Computed values

Task: estimate the r²SCAN+U result for Cs$_2$FeO(PO$_4$) [Cc].
Answer: crystal density 4.13 g cm⁻³

Q: What does r²SCAN+rVV10 give for BiAs$_2$Te$_3$I$_3$ [C2/m]?
A: The crystal density is 6.11 g cm⁻³, the formation energy ΔE$_{cp}$ relative to the most competing phases is 30 meV/atom and the cohesive energy of the solid is 2.48 eV/atom.

Task: estimate the r2SCAN result for CsBaTa$_2$S$_6$ [C2].
Answer: crystal density 5.36 g cm⁻³, formation energy ΔE$_{cp}$ relative to the most competing phases 11 meV/atom and cohesive energy of the solid 5.21 eV/atom

Q: What does r²SCAN+U give for nickel metaborate [P6$_1$22]?
A: The crystal density is 4.35 g cm⁻³ and the formation energy ΔE$_{cp}$ relative to the most competing phases is 85 meV/atom.

Task: estimate the r²SCAN+rVV10 result for TlAgCdSe2 [P-3m1].
Answer: crystal density 7.23 g cm⁻³ and cohesive energy of the solid 2.88 eV/atom

Task: estimate the PBE result for LiTlO$_2$ [I4$_1$/amd].
Answer: crystal density 8.09 g cm⁻³, formation energy ΔE$_{cp}$ relative to the most competing phases 56 meV/atom and cohesive energy of the solid 3.55 eV/atom

Task: estimate the r2SCAN result for tetragonal chromium monoboride.
Answer: crystal density 6.33 g cm⁻³, formation energy ΔE$_{cp}$ relative to the most competing phases -66 meV/atom, cohesive energy of the solid 5.26 eV/atom and total DOS at the Fermi energy 0.47 per eV per atom
Experiment gives it a density of 6.14 g/cm³ (tetragonal, theoretical density).

Task: estimate the r²SCAN+U result for Fe$_2$Cr$_3$O$_8$ [C2/m].
Answer: crystal density 4.56 g cm⁻³ and formation energy ΔE$_{cp}$ relative to the most competing phases 35 meV/atom

Q: What does r2SCAN give for LiPO3 [Pbcm]?
A: The crystal density is 2.41 g cm⁻³, the formation energy ΔE$_{cp}$ relative to the most competing phases is 17 meV/atom and the cohesive energy of the solid is 5.14 eV/atom.
When LiPO3 (monoclinic, P2/c) is measured, the density is 2.461 g/cm³.

Q: What does r2SCAN give for Li$_2$NiGe [F-43m]?
A: The crystal density is 5.00 g cm⁻³, the cohesive energy of the solid is 3.27 eV/atom and the total DOS at the Fermi energy is 0.41 per eV per atom.

Q: What does PBE give for B2 ruthenium aluminide [Pm-3m]?
A: The crystal density is 7.85 g cm⁻³, the formation energy ΔE$_{cp}$ relative to the most competing phases is -73 meV/atom, the cohesive energy of the solid is 5.73 eV/atom and the total DOS at the Fermi energy is 0.83 per eV per atom.
Experimentally, it has a density of 7.87 g/cm³ (CsCl type (B2), theoretical density).

Task: estimate the r2SCAN result for LaWC2 [Cmcm].
Answer: crystal density 8.87 g cm⁻³, cohesive energy of the solid 6.99 eV/atom and total DOS at the Fermi energy 0.53 per eV per atom

Task: estimate the r²SCAN+rVV10 result for Pb$_4$SeBr$_6$ [Imm2].
Answer: crystal density 6.84 g cm⁻³, formation energy ΔE$_{cp}$ relative to the most competing phases 28 meV/atom and cohesive energy of the solid 3.14 eV/atom
Experimentally, it has a density of 6.84 g/cm³ (orthorhombic, experimental, not from X-rays).

Q: What does r2SCAN give for Mn$_3$Ni$_2$Ga [Pmmm]?
A: The crystal density is 7.49 g cm⁻³, the formation energy ΔE$_{cp}$ relative to the most competing phases is 26 meV/atom, the cohesive energy of the solid is 3.90 eV/atom and the total DOS at the Fermi energy is 0.47 per eV per atom.

Task: estimate the r2SCAN result for ScInS$_3$ [Fddd] (NM calculation).
Answer: crystal density 3.83 g cm⁻³ and cohesive energy of the solid 4.48 eV/atom

Q: What does r²SCAN+rVV10 give for Tl$_2$Cu$_2$SiTe$_4$ [Ibam]?
A: The crystal density is 7.16 g cm⁻³, the cohesive energy of the solid is 3.26 eV/atom and the total DOS at the Fermi energy is 0.077 per eV per atom.

Q: What does r2SCAN give for CaYNiSi$_2$ [C2/m]?
A: The crystal density is 4.21 g cm⁻³, the formation energy ΔE$_{cp}$ relative to the most competing phases is 47 meV/atom, the cohesive energy of the solid is 4.77 eV/atom and the total DOS at the Fermi energy is 0.41 per eV per atom.

Task: estimate the r2SCAN result for RaBa(CO$_3$)$_2$ [R3m].
Answer: crystal density 5.13 g cm⁻³, formation energy ΔE$_{cp}$ relative to the most competing phases 20 meV/atom and cohesive energy of the solid 5.98 eV/atom

Task: estimate the r2SCAN result for ZrFeP [Pnma].
Answer: crystal density 7.01 g cm⁻³ and cohesive energy of the solid 5.56 eV/atom

Q: What does r²SCAN+rVV10 give for osmium pentafluoride [C222$_1$]?
A: The crystal density is 6.07 g cm⁻³, the formation energy ΔE$_{cp}$ relative to the most competing phases is -84 meV/atom and the cohesive energy of the solid is 4.12 eV/atom.

Q: What does r²SCAN+U give for NaAgF$_2$ [P6$_3$/mmc]?
A: The crystal density is 4.69 g cm⁻³.

Task: estimate the r2SCAN result for TiMnPt [P4/nmm].
Answer: crystal density 10.77 g cm⁻³, formation energy ΔE$_{cp}$ relative to the most competing phases 80 meV/atom, cohesive energy of the solid 5.16 eV/atom and total DOS at the Fermi energy 0.69 per eV per atom

Task: estimate the r2SCAN result for Ni$_3$Be$_2$Zn$_3$ [P4/mmm].
Answer: crystal density 7.54 g cm⁻³, cohesive energy of the solid 3.53 eV/atom and total DOS at the Fermi energy 0.28 per eV per atom

Task: estimate the r²SCAN+rVV10 result for SnCl2 [Pmn21].
Answer: crystal density 4.06 g cm⁻³, formation energy ΔE$_{cp}$ relative to the most competing phases 26 meV/atom and cohesive energy of the solid 3.22 eV/atom
Experimentally, SnCl2 (Pnma) has a density of 3.95 g/cm³ (given as specific gravity) and a cohesive energy of 3.008 eV per atom (atomisation enthalpy at 298 K).